First-principles data

* amorphous MoO3 surface bearing 4.1 OH groups per square nanometer, a model of the native oxide on Mo metal, reaction O-H* + Ru(tmm)(CO)3 → O-Ru(CO)3(tmm·H)* (Ru(tmm)(CO)3 = tricarbonyl(trimethylenemethane)ruthenium) at a full inhibitor layer of 3-hexyne (bound by hexyne + H* → C6H11*; 2.7 per nm²), less one molecule per cell,, 1.46 nm² cell: rev-vdW-DF2//r2SCAN+rVV10 (remark: not checked against measurements; a surface atom is drawn up, over an unknown barrier; an unconfirmed saddle; one patch of a glass that a learned potential made) apparent barrier (transition state vs. separated reactants) 0.95 eV, surface reaction barrier starting from the adsorbed state 1.66 eV, increase in TS energy caused by the inhibitor, relative to the uninhibited surface, each at its best site 0.77 eV